Computed values

Q: What does HSE06 give for Zn3Al2S5Se (R3, rhombohedral) (+2% equibiaxial strain in (0001))?
A: The unit-cell parameter a is 6.807 Å, the unit-cell edge length c is 18.21 Å, the crystal density is 3.337 g/cm³, the average nearest-neighbor distance is 2.307 Å, the minimum first-shell distance around Se is 2.396 Å and the longest Se–X distance (X = first-shell neighbor) is 2.396 Å.

Q: What does r2SCAN+rVV10 give for TiMoReSe6 (P3m1, trigonal)?
A: The unit-cell parameter a is 3.390 Å, the unit-cell edge length c is 18.91 Å, the crystal density is 7.092 g/cm³ and the average nearest-neighbor distance is 2.532 Å.

Q: What does r²SCAN give for Cu3Se2 (R32, rhombohedral) (P = 16 GPa)?
A: The unit-cell parameter a is 5.998 Å, the unit-cell edge length c is 7.011 Å, the crystal density is 7.949 g/cm³, the average nearest-neighbor distance is 2.357 Å, the minimum first-shell distance around Cu is 2.357 Å and the longest Cu–X distance (X = first-shell neighbor) is 2.529 Å.
Experiment gives Cu3Se2 (umangite, P-421m) at ambient pressure a density of 6.59 g/cm³ (X-ray density).

Q: What does r²SCAN give for BaSrNi2Zn2Ge4 (C222)?
A: The unit-cell parameter a is 6.016 Å, the lattice constant b is 10.65 Å, the unit-cell edge length c is 6.068 Å, the crystal density is 6.521 g/cm³, the average nearest-neighbor distance is 2.646 Å and the minimum first-shell distance around Sr is 3.298 Å.